low-density amorphous InGaZnO₄ (5.53 g/cm³), O atom (of a hydroxyl; neighbours In at 2.10 Å (which has 6 O), In at 2.23 Å (4 O); H at 0.974 Å; 0.97 Å from the defect) at interstitial H (charge -1; as a hydroxyl; nearest metals In at 2.6 Å, In at 2.7 Å, In at 2.9 Å, Ga at 3.1 Å and In at 3.3 Å) by HSE06 on r²SCAN geometries (remark: such values missed their lab check; a learned potential made the glass; metals trap two of the electrons, and in HSE06 such forms are almost never as stable as charge +1; the sign means little, as η is near 1) => nuclear quadrupole coupling constant C_Q of ¹⁷O 5.84 MHz, EFG asymmetry parameter η 0.97
H₃PO₄ attack on a TaO(OH)₂-OTaO(OH)₂ cluster representing Ta₂O₅ with Ta–O bond rupture in aqueous medium, 3 additional explicit water molecules, 1 M etchant, pathway in which the metal first binds the incoming group by PBE0-D3(BJ)/SMD//B3LYP-D4 (remark: this method missed its lab check; includes the metal's uptake of water; the metal may hold too few waters; forms with a further bridge, which can be much lower, were left out) => ΔG of the product complex vs. separated reactants (25 °C) -58.9 kJ mol⁻¹
β-Ga₂O₃(010), hydroxylated, terminal OH 5.8 nm⁻², bridging OH 5.8 nm⁻², reaction O-GaEt2* + H2O → O-GaEt(OH)* + C2H6 (co-reactant's ligand exchange; following O-H* + GaEt3 → O-GaEt2* + C2H6; the grafted Ga is bonded to one O and one OH of the surface), 1.37 nm² supercell by transition-state theory on r²SCAN+rVV10 (remark: this method missed its lab check on barriers; a higher saddle may lie on the way; a lower path may exist; the barrier may be largely the molecule's release from another site) => log10 of the rate coefficient in s⁻¹ for crossing the barrier out of the adsorbed state at 400 °C 3.4
bare Si(100) p(2×2) surface with tilted dimers, surface Si atom (bonded to 3 Si, and to Cl of the adsorbate; 0.3 Å below the adsorbate-free surface's top heavy atom) beside the adsorbed product of the step SiMe3Cl → SiMe3* + Cl*, at a coverage of 0.85/nm² by r²SCAN on r²SCAN+rVV10 geometries (remark: the product may have lower forms) => initial-state Bader charge of Si (no core hole) 0.52 e, Q_Bader of Si (final state, incl. core-hole charge) -0.53 e
oxidative reaction between the HO₂⁻ ion and the Si–H bond of Si(GeH₃)₂(SiH₃)–H (model cluster for SiGe) in aqueous medium, microsolvated by 3 additional H2O, c(etchant) = 1 mol/L, oxidation in multiple steps by PBE0-D3(BJ)/SMD//B3LYP-D4 (remark: this method missed its lab check) => Gibbs free energy of the reactant complex relative to the separated reactants at 25 °C 33.1 kJ mol⁻¹, ΔG_TS1 relative to the sum of the isolated reactants (Si–O bond making, T = 25 °C) 41.1 kJ mol⁻¹, ΔG of the adduct intermediate with respect to the separate reactants at 25 °C 20.2 kJ mol⁻¹, relative free energy ΔG of transition state 2 (H–O formation with rupture of Si–H and O–O) at 25 °C with the separated reactants taken as zero 80.4 kJ mol⁻¹, ΔG of the product complex vs. separated reactants (25 °C) -404.5 kJ mol⁻¹
gaseous MoCl(CO), name: carbonylchloromolybdenum by ωB97M-V without VV10//ωB97X-D3(BJ) (remark: not checked against measurements) => static electronic polarizability (α_xx + α_yy + α_zz)/3 11.8 Å^3
clean Cu(111) surface, O atom (bonded to Ru) of intact adsorbed RuO4, at a coverage of 1.14/nm² by r²SCAN ΔSCF on r²SCAN+rVV10 geometries (remark: not checked against measurements) => O 1s XPS shift due to initial-state effects, relative to Ru-bound O in RuO₄ vapor, after adding the work function of the surface without adsorbate -1.64 eV
CH adsorbed on the W (110) facet by rev-vdW-DF2 => net QTAIM charge on the adsorbate -1.02 e, adsorbate-induced work function change, one adsorbate per 1.14 nm² -0.11 eV, highest adsorbate normal-mode frequency (harmonic approximation) 2971 cm-1